With DFT (PBEsol), we obtain for SrAg4PSb (space group R3m) (-2% biaxial strain in the (0001) plane) an electronic density of states near the Fermi level (within about 0.2 eV) of 0.191 states/eV per atom, an E_strain of 9.360 meV atom⁻¹ and an average in-plane stress (σ_xx + σ_yy)/2 (tensile > 0) of -3.613 GPa.